Compound	Symmetry	System	Functional	Result
Ca2V2O7	P-1	+3% uniaxial deformation along [010]	r2SCAN meta-GGA	largest V–ligand distance in the first coordination shell 2.053 Å; average transverse strain -0.436 %
BaLaScHfO6	R3	-	r2SCAN+D3(BJ)	ε_∞ (isotropic average) 4.134; isotropically averaged refractive index n(λ → ∞) 2.033; optical birefringence (extraordinary minus ordinary) -0.037